Formula	Space group	Theory	Result
Rh5Be6Zn	Immm, no. 71	r²SCAN	product of resistivity and electron mean free path along the least favourable axis 15.8 ×10⁻¹⁶ Ω m²
PtGa	Pnma, no. 62	r²SCAN	product of resistivity and electron mean free path along the least favourable axis 30.6 ×10⁻¹⁶ Ω m²
PdAu2Zn	I4/mmm	r²SCAN	product of resistivity and electron mean free path along the least favourable axis 12.6 ×10⁻¹⁶ Ω m²
Ti6NiTe2	P-62m, no. 189	r²SCAN	product of resistivity and electron mean free path along the least favourable axis 136 ×10⁻¹⁶ Ω m²
YbV(AsO4)2	C2/m, no. 12	r²SCAN+U	product of resistivity and electron mean free path along the least favourable axis 316 ×10⁻¹⁶ Ω m²; transport spin polarization 100 %
stannite Cu2HgSnTe4	-	r²SCAN+rVV10	product of resistivity and electron mean free path along the least favourable axis 925 ×10⁻¹⁶ Ω m²
Nb8In	I4/mmm, no. 139	r²SCAN	product of resistivity and electron mean free path along the least favourable axis 15.5 ×10⁻¹⁶ Ω m²
Zr3Ti4	P63/m, no. 176	r²SCAN	product of resistivity and electron mean free path along the least favourable axis 24.9 ×10⁻¹⁶ Ω m²
ordered Ni3Sn0.5Ge0.5	P4/mmm, no. 123	r²SCAN	product of resistivity and electron mean free path along the least favourable axis 30.5 ×10⁻¹⁶ Ω m²; transport spin polarization 7 %
Ca3Pd2Ag7	R-3m, no. 166	r²SCAN	product of resistivity and electron mean free path along the least favourable axis 14.7 ×10⁻¹⁶ Ω m²
TaMoRh6	P4/mmm, no. 123	r²SCAN	product of resistivity and electron mean free path along the least favourable axis 10.4 ×10⁻¹⁶ Ω m²
ScCoAs	P21/m, no. 11	r²SCAN	product of resistivity and electron mean free path along the least favourable axis 109 ×10⁻¹⁶ Ω m²; transport spin polarization -16 %